DFT results

Mg₃Zr₂ [R3̄m], (101̄1) facet, 11.0 Å film | r2SCAN meta-GGA | work function 3.72 eV
Sr₃Ni₃Ga₄ [R3m], (112̄0) facet, 5.1 Å film | r2SCAN meta-GGA | work function 3.02 eV
RuPt5 [P4/mmm], (110) surface, 5.8 Å film | HSE06 hybrid DFT | work function 5.55 eV
CaCu₂Al, (11-20) film, about 10 Å thick, with Ga for the outermost Al | HSE06 hybrid DFT | work function 3.70 eV
VRu₂Zn [Fm3̄m], (110) facet, 6.3 Å film | HSE06 hybrid DFT | work function 4.59 eV
YGe [I4₁/amd], (001) facet, 21.3 Å film | r2SCAN+rVV10 | work function 2.75 eV
MgY₂Rh₃ [P3̄m1], (101̄0) facet, 8.1 Å film | HSE06 hybrid DFT | work function 3.31 eV
Sc2PTe2, Cl substituting for Te in a sheet, 7.14% Cl | HSE06 hybrid DFT | work function 5.68 eV
V₂Ir₃Al [P4/mmm], (110) facet, 3.9 Å film | HSE06 hybrid DFT | work function 4.91 eV
Ru4PdSi5 [P4/mmm], (110) surface, 4.1 Å film | r2SCAN meta-GGA | work function 4.82 eV
CsCrSe₂ [R3̄m], (112̄0) facet, 5.8 Å film | DFT (PBEsol) (remark: doubtful) | work function 2.94 eV
PuOBr [P4/nmm], (100) surface, 8.1 Å film | PBEsol+SOC (remark: doubtful) | work function 3.53 eV